First-principles data

- La5B2N4O2 in No. 2, neutral vacancy on the B sublattice (V_B), calculated in a cell of 26 atoms: OFR2 density of states within about 0.4 eV of the Fermi level 0.211 states/eV per atom
- ZrS2Br2 in C2/m, sheet, 1 layer: r2SCAN+D3(BJ)-ATM ionization potential 6.41 eV
- (11-20)-oriented 2H-barium nickel trioxide surface, slab thickness = 11.2 Å: r2SCAN surface energy 1.01 J/m²
- barium aluminum niobium oxide (BaAlNbO5) in No. 15: r2SCAN (remark: doubtful) mean electron mass 1.57 electron masses